At the PET-MAD-S 1.6 (machine-learned potential) level, a neutral native Ir interstitial (Ir<sub>i</sub>) in Ba<sub>2</sub>Ir<sub>3</sub>AgSn<sub>4</sub> (P-4m2) (30 atoms per supercell, pure elements as reference) shows a defect formation enthalpy ΔH<sub>f</sub> of 1.5 eV.
According to HSE, a neutral vacancy on the Ga sublattice (VGa) in BaCa<sub>2</sub>Zn<sub>2</sub>Ga<sub>2</sub> (R-3m) (28 atoms per supercell, pure elements as reference) (remark: doubtful: it includes the strain energy of another functional's geometry) has a defect formation enthalpy ΔH<sub>f</sub> of 1.5 eV.
At the r2SCAN+D3(BJ) level, a neutral vacancy on the La sublattice (VLa) in La<sub>6</sub>Al<sub>2</sub>O (Fm-3m) (36 atoms per supercell, pure elements as reference) (remark: doubtful: it includes the strain energy of another functional's geometry) shows a defect formation enthalpy ΔH<sub>f</sub> of 1.4 eV.
According to r²SCAN, a neutral interstitial N atom (N<sub>i</sub>) in RuRhAl<sub>12</sub> (Amm2) (28 atoms per supercell, pure elements as reference) (remark: doubtful: it includes the strain energy of another functional's geometry) has a defect formation enthalpy ΔH<sub>f</sub> of -1.8 eV.
According to r²SCAN, a neutral vacancy on the Si sublattice (VSi) in YbRu<sub>2</sub>Si<sub>2</sub> (I4/mmm) (25 atoms per supercell, pure elements as reference) (remark: doubtful) has a defect formation enthalpy ΔH<sub>f</sub> of 4.7 eV.
According to GGA-PBEsol, a neutral Yb vacancy in YbNi2Si2 (I4/mmm) (25-atom cell, from the pure elements) has a defect formation enthalpy ΔH<sub>f</sub> of 4.2 eV.
According to DFT-LDA, a neutral vacancy on the O sublattice (VO) (6-fold site) in Mg<sub>6</sub>TiO<sub>8</sub> (Fm-3m) (30 atoms per supercell, pure elements as reference) (remark: doubtful: it includes the strain energy of another functional's geometry) has a defect formation enthalpy ΔH<sub>f</sub> of 7.2 eV.
At the vdW-DF level, a neutral vacancy on the Cu sublattice (VCu) in Ti<sub>4</sub>CuAl (P4/mmm) (24 atoms per supercell, pure elements as reference) (remark: doubtful: it includes the strain energy of another functional's geometry) shows a defect formation enthalpy ΔH<sub>f</sub> of 1.2 eV.